compound  method  remark  dissociation energy at 0 K [eV]
the gas-phase dissociation SbO2F⁺ → SbOF + O⁺  ωB97M-V//ωB97X-D3(BJ)  not checked against measurements  4.24
reaction CoCl(CO)2⁺(g) → Co(CO)2⁺(g) + Cl(g)  ωB97M-V//ωB97X-D3(BJ)  not checked against measurements  2.16